First-principles data

When RaSr3Zr4O12 (I4mm) is calculated with r2SCAN+rVV10, the cell volume per atom is 14.3 Å^3/atom. When SnP4O12 (Pbcn, orthorhombic) is calculated with r2SCAN, the cell volume per atom is 14.1 Å^3/atom.